Simulation summary

TMA on the clean Re(0001) surface, molecular adsorption, coverage 0.95 nm⁻² / vdW-DF2 / shortest Al_ads–Re_surf bond distance 2.74 angstrom